Computed values

| compound | symmetry | case | functional | remark | result |
|---|---|---|---|---|---|
| cubic C | Fd-3m | Mg–Ge defect pair (Mg_C–Ge_C), overall spin moment 1 μB when the defect charge is -1, 0 μB when it is -2 | HISS + one-dimensional multiphonon theory with HSE06 coupling | it has rearranged away from the named sites; the pair isn't bound at some charges; such values missed their lab check badly, and real capture can be far faster | direct nonradiative multiphonon electron capture cross section at T = 300 K, initial charge state -1 8.3e-19 cm² |
| O interstitial in amorphous In-Ga-Zn-O (In:Ga:Zn = 1:2:1) | - | at a site where it rests at charge 0 as a peroxide ion, with O bonded to In at 2.11 Å, In at 2.21 Å, and O bonded to Zn at 2.03 Å, Zn at 2.21 Å, In at 2.25 Å | HSE06 (relaxed in HSE06) | a learned potential made the glass; not checked against measurements, and a related check on crystals missed; one site in one model | E_CBM - E(0/−) 0.15 eV; E_CBM - E(−/2−) 1.44 eV; E(0/2−) - E_VBM 2.03 eV; E(0/−) - E_VBM 2.67 eV; E(−/2−) - E_VBM 1.38 eV |
| wurtzite GaN | P63mc | Li on Ga's site next to interstitial Li, charge 0, spin 1/2, about Cs symmetry, nucleus: Li with 4 N at 1.85 to 2.29 Å, 1 Li at 2.03 Å and 3 Ga at 2.47 to 2.58 Å, part of the defect, 3.11 Å from the atom with the most spin | HSE | - | ⁷Li principal hyperfine coupling constant of smallest magnitude 0.88 MHz; intermediate-magnitude principal component of the ⁷Li HFC tensor 1.52 MHz; largest-magnitude principal value of the ⁷Li hyperfine tensor 3.51 MHz |
| monoclinic YAl3N4 | Cm | Pd-on-Al substitution (Pd_Al), chemically ordered alloy, 2a site, 4 N neighbors, mean bond length 1.95 Å | DD-RSH-CAM | - | zero-phonon energy for electron capture at a centre of charge 0 2.33 eV; reorganisation energy λ for electron capture by a centre of charge 0 0.68 eV; mean phonon energy of the q → q − 1 electron-capture transition with q = 0 75 meV; lower bound on the Huang–Rhys factor S for electron capture in charge state 0 9.2; classical electron capture barrier ΔEb (initial charge 0) 0.99 eV; vertical emission energy for radiative electron capture by the 0 state 1.65 eV |
| α-quartz SiO2 | P3221 | As on Si's site next to Ga on Si's site, charge +1, spin 1/2, about C1 symmetry, nucleus: O with 2 Si at 1.59 to 1.64 Å, 2.54 Å from the atom with the most spin | PBEsol on HSE06 geometries | HSE06, which gave the structure, may spread the hole too far | ¹⁷O Fermi contact term -1.12 MHz; A_dip(¹⁷O) (A∥ = A_iso + 2A_dip) -12.4 MHz; electric quadrupole interaction constant eQV_zz/h of O-17 -4.73 MHz; ∫(ρ↑ − ρ↓) dV over the atom's Voronoi cell 0.075 electrons |
| a free-standing (-111) film of 6 cation layers cut from monoclinic (P21/c) Hf0.5Zr0.5O2 | - | Hf and Zr in alternate planes, bare, doped with 1 N for O and 1 F for O per 44 Å² cell, dopants in the second cation layer | r2SCAN+rVV10 | not checked against measurements | solution energy of N taking up HF and NH3 and giving off H2O 1.551 eV per N; ΔE_vac(doped) − ΔE_vac(undoped) with ΔE_vac taken as dopant-side face minus far face 0.09 eV |
| a-In–Ga–Zn–O with cation ratio In:Ga:Zn = 2:3:1 | - | O atom (neighbours Ga at 1.85 Å (which has 5 O), Ga at 1.87 Å (5 O), In at 2.21 Å (5 O)), defect-free, melt-quenched sample 8, broadened by 1 eV, energy scale aligned to the experimental peak of ZnO | LAK with a full core hole on r2SCAN geometries | not checked against measurements; a learned potential made the glass | peak absorption cross section at the oxygen K edge (1st peak out of 3) 0.89 Mb; σ_peak (O K-edge, 2nd of 3 peaks) 1.26 Mb; O K-edge XANES intensity at the top of peak 3 of 3 (as a cross section) 0.31 Mb |
| amorphous Ga-Zn oxide (Ga:Zn = 1:1) | - | Ga atom (bonded to 4 O; 3.54 Å from the defect) at interstitial H (charge -1; as H on metal; nearest metals Zn at 1.7 Å, Zn at 1.7 Å, Ga at 2.6 Å, Ga at 3.0 Å and Zn at 3.4 Å) | HSE06 on r2SCAN geometries | such values missed their lab check; a learned potential made the glass; the structure isn't a minimum in HSE06; usually not the lowest form at this charge | nuclear quadrupole coupling constant C_Q of ⁷¹Ga 17.1 MHz |
| cubic Y2O3 | Ia-3 | Ge on Y's site next to N on O's site, charge +3, spin 1/2, on the Y site with 6 O at a mean 2.28 Å, about C1 symmetry, nucleus: Y with 5 O at 2.16 to 2.28 Å, 3.27 Å from the atom with the most spin | DD-PBE0 on HSE06 geometries | the isotropic part lacks core polarization | ⁸⁹Y Fermi contact coupling a_iso -0.42 MHz; anisotropic ⁸⁹Y hyperfine parameter b (A∥ = a + 2b) -0.32 MHz |
| the gas-phase dissociative ionization e⁻ + Pt(OH)(acac) → Pt(OH)⁺ + acac + 2 e⁻ | - | acac: acetylacetonato | B2GP-PLYP-D3(BJ)//ωB97X-D3(BJ) | not checked against measurements | thermochemical onset at 0 K 12.85 eV |
| lone Mg adatom at a square-microfaceted A step on Ru(0001) | - | - | transition-state theory on PBEsol | the same calculation in r2SCAN+rVV10 missed its lab check on barriers | downhill hop rate across the step edge, per path, 25 °C 3.5e+07 s⁻¹; downhill hop rate across the step edge, per path, 100 °C 3.2e+08 s⁻¹; downhill hop rate across the step edge, per path, 250 °C 3.9e+09 s⁻¹; downhill hop rate across the step edge, per path, 400 °C 1.6e+10 s⁻¹ |
| 4H-SiC | - | Pd-on-Si substitution (Pd_Si), 4H polytype, hexagonal silicon site, q = -1, 3 unpaired spins | HSE06 (partly with r2SCAN force constants) + T-matrix | not checked against measurements; the defect's scattering is probably a little low; a charged defect's resonance can depend on the cell's size; leaves out scattering by the defect's spin or reorientation; from a small supercell, whose images affect the defect strongly | lowest phonon resonance frequency (sharp or broad resonance) in the scattering phase shifts 4.0 THz |
| Mo((CH3)3CN)2Cl2 adsorbed on Mo(110) precovered with 6.8 Cl per nm² | - | 1.75 nm² surface supercell | rev-vdW-DF2 | a ligand has nearly left the adsorbed molecule | maximum Mo–Cl bond distance in the adsorbate 2.96 angstrom |
| a-In–Ga–Zn–O with cation ratio In:Ga:Zn = 2:1:2 | - | Ga atom (bonded to 5 O; 3.38 Å from the defect) at an O vacancy holding two H (charge +2; as one H on metal and a hydroxyl; the missing O was bonded to 2 In and 1 Zn; nearest metals In at 1.8 Å, Zn at 2.5 Å, Zn at 2.7 Å, In at 2.8 Å and Zn at 3.2 Å) | HSE06 on r2SCAN geometries | such values missed their lab check; a learned potential made the glass; the structure isn't a minimum in HSE06; includes a lasting rearrangement of the glass | nuclear quadrupole coupling constant C_Q of ⁷¹Ga 18.7 MHz |
| diffusion of the pair of substitutional C and a vacancy on Si sites along the (011) twin boundary in C54 TiSi2 | - | a, b, c in order of increasing length | GGA-PBEsol | not checked against measurements | segregation energy relative to the same defect in bulk TiSi2 (negative = favourable) -0.17 eV |
| the gas-phase dissociation PdCpH → PdH + Cp | - | - | B2GP-PLYP-D3(BJ)//ωB97X-D3(BJ) | not checked against measurements | dissociation energy at 0 K 2.30 eV |
| a-In–Ga–Zn–O with cation ratio In:Ga:Zn = 1:3:2 | - | O atom (bonded to 1 In and 2 Ga; 3.16 Å from the defect) at interstitial H (charge -1; as H on metal; nearest metals In at 1.9 Å, Ga at 1.9 Å, Zn at 2.0 Å, Ga at 3.1 Å and Ga at 3.3 Å) | r²SCAN | not checked against measurements; a learned potential made the glass; usually not the lowest form at this charge; without the cell's charged background, about 0.2 eV higher per unit of positive charge; with the core hole its sign may differ | O 1s BE shift (initial state only) vs. mean O BE of the defect-free film 0.62 eV; initial-state ΔBE(O 1s) vs. the same atom without the defect -0.08 eV |
| amorphous In-Ga-Zn oxide (In:Ga:Zn = 5:1:3) | - | O atom (bonded to 1 In, 1 Ga and 2 Zn; 2.81 Å from the defect) at an O vacancy holding one H (charge -1; as H on metal; the missing O was bonded to 2 In, 1 Ga and 1 Zn; nearest metals Ga at 1.8 Å, In at 2.1 Å, In at 2.2 Å, Zn at 2.2 Å and In at 3.5 Å) | r²SCAN | not checked against measurements; a learned potential made the glass; it may ionize in a larger cell; metals trap two of the electrons, and in HSE06 such forms are almost never as stable as charge +1; without the cell's charged background, about 0.2 eV higher per unit of positive charge; with the core hole its sign may differ | O 1s BE shift (initial state only) vs. mean O BE of the defect-free film 0.38 eV; initial-state ΔBE(O 1s) vs. the same atom without the defect -0.07 eV |
| Mo3Si | Pm-3n | free-standing 1.16 nm thick (100) film, 9 atomic layers, both faces Mo/Si-terminated, 300 K, current along the less conductive in-plane <100> axis | PBEsol + non-self-consistent spin-orbit coupling on rescaled r2SCAN geometries | not checked against measurements | ballistic conductance per unit width G/W 10.1 G₀/nm; ballistic electrical conductance divided by cross-section area 0.677 ×10¹⁵ S/m²; ballistic conductance per unit area normalised by its bulk value 0.841; electrical conductivity normalized to the bulk value for the same constant relaxation time 0.544 |
| w-AlN | - | Ru-on-Al substitution (Ru_Al), charge 0, spin 1/2, about C1 symmetry, nucleus: Al with 4 N at 1.86 to 1.89 Å, 3.21 Å from the atom with the most spin | PBEsol on HSE06 geometries | - | ²⁷Al CQ -2.09 MHz; ∫(ρ↑ − ρ↓) dV over the atom's Voronoi cell 0.018 electrons |
| unfunctionalized TiN(100) | - | ordered monolayer of the carboxylic acid C8H8O2 (R-COOH → RCOO* + ½ H2, R = benzyl), 3.74 molecules/nm², 1 per cell | BEEF-vdW on rev-vdW-DF2 geometries | this kind of calculation missed its lab check; such changes were mostly too negative | work function difference (coated minus uncoated) 0.52 eV |
| O vacancy with added H near the Si4O5N2/Si(001) interface | - | 0.6 Å on the silicon side of interface no. 2 | r²SCAN | one site in one model; a nearby site is lower; a lower state of another sort isn't counted; not checked against measurements | passivation reaction energy ΔEr (products minus reactants, H2 molecules as the atom reservoir, EF at mid-gap of Si) 0.42 eV |
| gas-phase abstraction Rh(MeCp)(chd) + F → Rh(cyclo[CH2CHCHCHCHCH])(MeCp) + HF | - | chd: 1,3-cyclohexadiene | transition-state theory with Eckart tunneling on ωB97M-V//ωB97X-D3(BJ) | not checked against measurements; in ωB97M-V at 300 °C it's limited by collisions, so only an upper bound; overstated, as the saddle lies below the reactants | log₁₀ of the rate coefficient in cm³ molecule⁻¹ s⁻¹ at 100 °C in the high-pressure limit -9.3; log₁₀ of the rate coefficient in cm³ molecule⁻¹ s⁻¹ at 200 °C in the high-pressure limit -9.2; log₁₀ of the rate coefficient in cm³ molecule⁻¹ s⁻¹ at 300 °C in the high-pressure limit -9.2; log₁₀ of the rate coefficient in cm³ molecule⁻¹ s⁻¹ at 400 °C in the high-pressure limit -9.2 |
| cubic NiSi2 | Fm-3m | Ir diffusing by the vacancy mechanism, substituting for Ni, as a complex with a vacant Ni site | r²SCAN | this method missed its lab check; an upper bound | activation energy for diffusion with a frozen-in vacancy concentration 4.81 eV |
| gas-phase formation of B(CH3)2(OCH3) and CH4 from B(CH3)3 and CH3OH by protonolysis | - | - | PBE0-D3(BJ)//ωB97X-D3(BJ) | - | ΔrH(298 K) -138.0 kJ mol⁻¹ |
| layered hexagonal (held flat) Al0.67Sc0.33N with Zn on 8.33% of the cation sites and Ti on 8.33% of the cation sites | - | stress-free, one quasi-random Al24Sc16Ti4Zn4N48 cell | r2SCAN+rVV10 | - | crystal volume per cation-sublattice site 22.37 Å^3; axial ratio c/a 1.254 |
| the aqueous cleavage of the Sc-O bond of Sc(OH)2(H2O)-OSi(OH)3 (a cluster model of a silicate of Sc) by water | - | 3 further explicit waters, in pure water, hydrolysis | PBE0-D3(BJ)/SMD//B3LYP-D4 | this method missed its lab check; the change with temperature is unreliable; the metal has fewer neighbors than in many solids, so may react far more easily than its film; the metal may hold too few waters; ωB97M-V's barriers on metals are below measured ones; forms with a further bridge, which can be much lower, were left out | log10 of the per-bond transition state theory rate in s⁻¹ at 80 °C in pure H2O 5.7; log10 of the per-bond transition state theory rate in s⁻¹ at 160 °C in pure H2O 6.7 |
| tetragonal Ru2Al3 | I4/mmm | vanadium diffusing by the vacancy mechanism, substituting for Al, as a complex with a vacant Al site | r²SCAN | - | net atomic charge of V from Bader analysis, lowest-energy state 0.99 e; magnetic moment of the vanadium atom in the minimum-energy configuration 0 μB; ground-state relaxation volume -6.0 Å^3; minimum V-Ru distance in the ground state 2.38 angstrom; minimum V-Al distance in the ground state 2.71 angstrom |
| clean (110)-oriented InP surface | - | Cl atom (bonded to In of the surface) of the adsorbed product of the step TiCl4 → TiCl3* + Cl*, surface coverage 0.68 nm⁻² | HSE06 ΔSCF on r2SCAN+rVV10 geometries | its lab check passed, but had no case like this; the product may have lower forms | Cl 2p3/2 BE (vs. E_vac of the adsorbate-free surface, one-point calibration to experiment) 202.49 eV |
| hexagonal V2AlC | P6_3/mmc | Cd in an interstitial position (Cd_i) | RPBE on r2SCAN geometries | not checked against measurements; it pushes an atom of Al off its site | E_sol(Cd) vs. bulk Cd 4.57 eV |
| SnS2 monolayer on a polar single-layer CuGaP2Se6 substrate | - | √3×√3 overlayer rotated by 30° on a 1×1 polar layer strained to match it, the polar layer's out-of-plane polarization pointing into SnS2, which sits on the side holding the Cu | optB86b-vdW | not checked against measurements | change in electrostatic potential from the vacuum below to the vacuum above 0.036 V |
| a-In-Zn-O (cation ratio In:Zn = 1:3) | - | Zn atom (neighbours O at 1.88, 1.93 and 1.94 Å; nearest metal Zn at 3.01 Å; 2.13 Å from the defect) at an O vacancy (charge +2; the missing O was bonded to 4 Zn; nearest metals Zn at 1.8 Å, Zn at 1.9 Å, Zn at 2.0 Å, Zn at 2.1 Å and Zn at 3.0 Å) | r²SCAN | not checked against measurements; a learned potential made the glass; without the cell's charged background, about 0.2 eV higher per unit of positive charge; with the core hole its sign may differ | Zn 1s BE shift (initial state only) vs. mean Zn BE of the defect-free film 0.97 eV; initial-state ΔBE(Zn 1s) vs. the same atom without the defect 1.12 eV |